AlS [Pnnm, #58]; PBEsol+SOC; computed E_g^dir 1.796 eV
HgSb2S4 [C2/m]; LMBJ; computed E_g^dir 2.005 eV
MgTe2 [Pnnm, #58]; HSE06 hybrid DFT; computed E_g^dir 1.506 eV
KRb2VO4 [I-42m, #121], at 2.5 GPa; r2SCAN+D3(BJ)-ATM; computed E_g^dir 4.358 eV
Al2BP2As [P3m1, #156], +0.5% biaxial strain in the (0001) plane; B3LYP; computed E_g^dir 2.555 eV
ordered AlP0.5Sb0.5 [R3m, #160], +1.5% uniaxial strain along [0001]; HSE06 hybrid DFT; computed E_g^dir 1.231 eV; ΔE vs. the undeformed cell 2.186 meV per atom; uniaxial normal stress (compression negative) 1.895 GPa
LiCaCoH6 [F-43m, #216], +2% biaxial strain in the (110) plane, other dimensions held; PBE0; computed E_g^dir 5.237 eV
Ga5Al2P3Sb4 [R3m, #160], at 1.5 GPa; PBE0; computed E_g^dir 0.814 eV